Simulation summary

Within TASK on r2SCAN geometries, hafnium-doped Zn2SnO4 (P4122) (Hf on 6.25% of Sn sites, 7.7 × 10²⁰ Hf atoms per cm³) (neutral dopants in a periodic supercell, undoped r2SCAN lattice parameters, without SOC) (remark: the same calculation in HSE06 missed its lab check) is found to have a computed dopant-induced band-gap change ΔEg between host-derived band edges of 0.084 eV.
germanium-doped α-Ga2O3 (R-3c), 3.12% Ga-site substitution, 1.3×10²¹ cm⁻³ (neutral dopants in a periodic supercell, undoped r2SCAN lattice parameters, without SOC) was studied in HSE06 on r2SCAN geometries (remark: this method missed its lab check), where its computed dopant-induced band-gap change ΔEg between host-derived band edges equals -0.220 eV.
Within LAK on r2SCAN geometries, P6_3mc InN with a substitutional Si_In concentration of 4.5×10²⁰ cm⁻³ (1.39% of In sites) (neutral dopants in a periodic supercell, undoped r2SCAN lattice parameters, without SOC) (remark: the same calculation in HSE06 missed its lab check) is found to have a computed dopant-induced band-gap change ΔEg between host-derived band edges of -0.005 eV.
Se-substituted 2H-WS2 (P63/mmc, 1% of S replaced, N_Se = 3.7×10²⁰ cm⁻³) (ordered uncharged dopants in a bulk layered crystal, r2SCAN+rVV10-optimized lattice of the undoped material, spin-orbit effects ignored) was studied in LAK on r2SCAN+rVV10 geometries (remark: the same calculation in HSE06 missed its lab check), where its computed dopant-induced band-gap change ΔEg between host-derived band edges equals -0.003 eV.
GaSb:S (F-43m, [S] = 1.1×10²¹ cm⁻³, 6.25% of the Sb sublattice) (without spin-orbit coupling, r2SCAN+rVV10 cell size and shape kept as before doping, periodically spaced neutral dopants) was studied in HSE06 on r2SCAN geometries (remark: this method missed its lab check), where its computed dopant-induced band-gap change ΔEg between host-derived band edges equals -0.372 eV.
Within HSE06 on r2SCAN geometries, InP:Sc (F-43m, [Sc] = 1.2×10²¹ cm⁻³, 6.25% of the In sublattice) (without spin-orbit coupling, r2SCAN+rVV10 cell size and shape kept as before doping, periodically spaced neutral dopants) (remark: this method missed its lab check) is found to have a computed dopant-induced band-gap change ΔEg between host-derived band edges of 0.290 eV.
β-Ga2O3 (C2/m) with Y on 8.33% of the Ga sites (3.2×10²¹ cm⁻³) (periodic array of neutral dopants, site beside 6 O, at the undoped r2SCAN lattice, no spin-orbit coupling) was studied in LAK on r2SCAN geometries (remark: the same calculation in HSE06 missed its lab check), where its computed dopant-induced band-gap change ΔEg between host-derived band edges equals 0.332 eV.
Within HSE06 on r2SCAN geometries, GaP (F-43m) with Sn on 3.12% of the Ga sites (7.7×10²⁰ cm⁻³) (periodic array of neutral dopants, at the undoped r2SCAN lattice, no spin-orbit coupling) (remark: this method missed its lab check) is found to have a computed dopant-induced band-gap change ΔEg between host-derived band edges of -0.053 eV.
Within LAK on r2SCAN geometries, hexagonal AlN (P63mc) with O substituting for 2.78% of the N atoms (1.3×10²¹ cm⁻³) (neutral dopants in a periodic supercell, undoped r2SCAN lattice parameters, without SOC) (remark: the same calculation in HSE06 missed its lab check) is found to have a computed dopant-induced band-gap change ΔEg between host-derived band edges of -0.263 eV.
Within TASK on r2SCAN geometries, AlSb (F-43m) with Be replacing 3.12% of the Al atoms (5.4×10²⁰ cm⁻³) (without spin-orbit coupling, r2SCAN+rVV10 cell size and shape kept as before doping, periodically spaced neutral dopants) (remark: the same calculation in HSE06 missed its lab check) is found to have a computed dopant-induced band-gap change ΔEg between host-derived band edges of -0.025 eV.
crystalline GaAlAs2 (P-4m2) with 3.4×10²⁰ cm⁻³ of Se impurities at 1.56% As-site occupancy (long-range-ordered alloy, regularly spaced neutral dopants, constrained to the pristine r2SCAN cell, no SO coupling) was studied in DFT-r2SCAN (remark: the same calculation in HSE06 missed its lab check), where its computed dopant-induced band-gap change ΔEg between host-derived band edges equals -0.013 eV.
cerium-doped α-Ga2O3 (R-3c), 6.25% Ga-site substitution, 2.6×10²¹ cm⁻³ (neutral dopants in a periodic supercell, undoped r2SCAN lattice parameters, without SOC) was studied in LAK on r2SCAN geometries (remark: the same calculation in HSE06 missed its lab check; dopant states pin the Fermi level, so the carrier count is an estimate), where its computed dopant-induced band-gap change ΔEg between host-derived band edges equals 0.319 eV.
In_Zn-doped Zn2SnO4 (P4122) at 12.5% site fraction, 3.1×10²¹ In/cm³ (ordered array of neutral impurities, 4 nearest-neighbor O, pure host's r2SCAN lattice, local symmetry 2, spin-orbit coupling neglected) was studied in TASK on r2SCAN geometries (remark: the same calculation in HSE06 missed its lab check; another form is close in energy, and other methods may prefer it), where its computed dopant-induced band-gap change ΔEg between host-derived band edges equals -0.383 eV.
Within LAK on r2SCAN geometries, P6_3mc InN with a substitutional O_N concentration of 8.9×10²⁰ cm⁻³ (2.78% of N sites) (neutral dopants in a periodic supercell, undoped r2SCAN lattice parameters, without SOC) (remark: the same calculation in HSE06 missed its lab check) is found to have a computed dopant-induced band-gap change ΔEg between host-derived band edges of -0.071 eV.
GaN (P63mc) with Bi on 6.25% of the N sites (2.7×10²¹ cm⁻³) (periodic array of neutral dopants, at the undoped r2SCAN lattice, no spin-orbit coupling) was studied in LAK on r2SCAN geometries (remark: the same calculation in HSE06 missed its lab check; other states lie between the host-like edges; the doped cell is a semimetal), where its computed dopant-induced band-gap change ΔEg between host-derived band edges equals 0.048 eV.
Ta-doped rutile GeO2 (P42/mnm) with 6.25% of the Ge sites substituted (2.2×10²¹ cm⁻³) (neutral dopants in a periodic supercell, undoped r2SCAN lattice parameters, without SOC) was studied in DFT-r2SCAN (remark: the same calculation in HSE06 missed its lab check; dopant states pin the Fermi level, so the carrier count is an estimate), where its computed dopant-induced band-gap change ΔEg between host-derived band edges equals 0.307 eV.
wurtzite CdSe, space group P6₃mc (No. 186), doped with Cl at 2.78% of the Se sites (4.9×10^20 cm^-3) (without spin-orbit coupling, r2SCAN+rVV10 cell size and shape kept as before doping, periodically spaced neutral dopants) was studied in DFT-r2SCAN (remark: the same calculation in HSE06 missed its lab check), where its computed dopant-induced band-gap change ΔEg between host-derived band edges equals -0.032 eV.
Within LAK on r2SCAN geometries, R3m InGaZnO4 with Tl substituted for 6.25% of the Ga atoms (7.7×10²⁰ cm⁻³) (crystalline, separate Ga and Zn layers, periodic dopants (q = 0), undoped r2SCAN cell, w/o SOC) (remark: the same calculation in HSE06 missed its lab check) is found to have a computed dopant-induced band-gap change ΔEg between host-derived band edges of -0.128 eV.
cubic ZnS (F-43m) with Br at 6.25% of the S positions and a dopant density of 1.6 × 10²¹ /cm³ (neutral dopants in a periodic supercell, undoped r2SCAN lattice parameters, without SOC) was studied in HSE06 on r2SCAN geometries (remark: this method missed its lab check), where its computed dopant-induced band-gap change ΔEg between host-derived band edges equals -0.132 eV.
Within DFT-r2SCAN, GaSb (F-43m) with Si on 1.56% of the Sb sites (2.7×10²⁰ cm⁻³) (periodic array of neutral dopants, at the undoped r2SCAN+rVV10 lattice, no spin-orbit coupling) (remark: the same calculation in HSE06 missed its lab check) is found to have a computed dopant-induced band-gap change ΔEg between host-derived band edges of -0.003 eV.
Within LAK on r2SCAN geometries, diamond (Fd-3m structure) in which boron substitutes for 3.12% of the carbon atoms (5.5×10²¹ impurities per cubic centimeter) (neutral dopants in a periodic supercell, undoped r2SCAN lattice parameters, without SOC) (remark: the same calculation in HSE06 missed its lab check) is found to have a computed dopant-induced band-gap change ΔEg between host-derived band edges of -0.150 eV.
InAs (F-43m) with N replacing 1.56% of the As atoms (2.8×10²⁰ cm⁻³) (without spin-orbit coupling, r2SCAN+rVV10 cell size and shape kept as before doping, periodically spaced neutral dopants) was studied in TASK on r2SCAN geometries (remark: the same calculation in HSE06 missed its lab check), where its computed dopant-induced band-gap change ΔEg between host-derived band edges equals -0.206 eV.
Within DFT-r2SCAN, InP (F-43m) with Ga on 1.56% of the In sites (3.1×10²⁰ cm⁻³) (periodic array of neutral dopants, at the undoped r2SCAN+rVV10 lattice, no spin-orbit coupling) (remark: the same calculation in HSE06 missed its lab check) is found to have a computed dopant-induced band-gap change ΔEg between host-derived band edges of -0.013 eV.
hexagonal InN (P63mc) with O substituting for 6.25% of the N atoms (2.0×10²¹ cm⁻³) (neutral dopants in a periodic supercell, undoped r2SCAN lattice parameters, without SOC) was studied in HSE06 on r2SCAN geometries (remark: this method missed its lab check), where its computed dopant-induced band-gap change ΔEg between host-derived band edges equals -0.310 eV.
α-Ga2O3:Ti (R-3c) with 1.56% of Ga replaced by Ti (6.5 × 10^20 cm^-3) (periodic charge-neutral dopants, lattice of the undoped crystal from r2SCAN, site point group 1, no spin-orbit coupling) was studied in LAK on r2SCAN geometries (remark: the same calculation in HSE06 missed its lab check; another form is close in energy, and other methods may prefer it; other states lie between the host-like edges), where its computed dopant-induced band-gap change ΔEg between host-derived band edges equals 0.060 eV.
Within HSE06 on r2SCAN geometries, 3C-SiC (F-43m) containing 1.5×10²¹ cm⁻³ of substitutional Mg_C (3.12% of the C sublattice) (non-SOC calculation, ordered array of charge-neutral dopants, undoped r2SCAN cell parameters, dopant point group 3m) (remark: not checked against measurements; another form is close in energy, and other methods may prefer it; other states lie between the host-like edges) is found to have a computed dopant-induced band-gap change ΔEg between host-derived band edges of 0.195 eV and a computed energy gap between the highest occupied and lowest unoccupied bands of the doped cell on the k-point mesh of 0.575 eV.
zirconium-doped Zn2SnO4 (P4122) (Zr on 3.12% of Zn sites, 7.7 × 10²⁰ Zr atoms per cm³) (ordered array of neutral impurities, 6 nearest-neighbor O, pure host's r2SCAN lattice, local symmetry 2, spin-orbit coupling neglected) was studied in DFT-r2SCAN (remark: the same calculation in HSE06 missed its lab check; another form is close in energy, and other methods may prefer it), where its computed dopant-induced band-gap change ΔEg between host-derived band edges equals -0.029 eV.
Within TASK on r2SCAN geometries, R3m InGaZnO4 with I substituted for 1.56% of the O atoms (7.7×10²⁰ cm⁻³) (Ga and Zn on distinct layers, neutral supercell dopants, site coordinated by 1 Ga + 3 Zn, host r2SCAN lattice constants, SOC neglected) (remark: the same calculation in HSE06 missed its lab check) is found to have a computed dopant-induced band-gap change ΔEg between host-derived band edges of -0.012 eV.
Within TASK on r2SCAN geometries, ZnSe:As (F-43m, [As] = 1.4×10²¹ cm⁻³, 6.25% of the Se sublattice) (neutral dopants in a periodic supercell, undoped r2SCAN lattice parameters, without SOC) (remark: the same calculation in HSE06 missed its lab check) is found to have a computed dopant-induced band-gap change ΔEg between host-derived band edges of -0.172 eV.
F-substituted 2H-MoS2 (P63/mmc, 1% of S replaced, N_F = 3.7×10²⁰ cm⁻³) (bulk, supercell with neutral dopants, fixed undoped r2SCAN+rVV10 lattice, Wyckoff site symmetry m, spin-orbit coupling omitted) was studied in r2SCAN on r2SCAN+rVV10 geometries (remark: not checked against measurements; another form is close in energy, and other methods may prefer it; other states lie between the host-like edges), where its computed dopant-induced band-gap change ΔEg between host-derived band edges equals -0.004 eV.
Within LAK on r2SCAN geometries, Al-doped 4H-SiC (P6₃mc, 0.781% of C sites substituted, 3.8×10²⁰ cm⁻³) (periodic supercell, dopant charge state q = 0, k site next to 4 Si, undoped r2SCAN cell parameters, site point group 3m, SOC not included) (remark: not checked against measurements; another form is close in energy, and other methods may prefer it) is found to have a computed dopant-induced band-gap change ΔEg between host-derived band edges of 0.053 eV.
Within TASK on r2SCAN+rVV10 geometries, γ-InSe (R3m) doped with Zn on 6.25% of the In sites (1.1×10²¹ cm⁻³) (3D bulk layered phase, charge-neutral ordered dopants, site bonded to 3 Se and 1 In, lower half of its layer along z, undoped r2SCAN+rVV10 cell, 3m dopant site, no spin-orbit) (remark: the same calculation in HSE06 missed its lab check; another form is close in energy, and other methods may prefer it) is found to have a computed dopant-induced band-gap change ΔEg between host-derived band edges of -0.114 eV.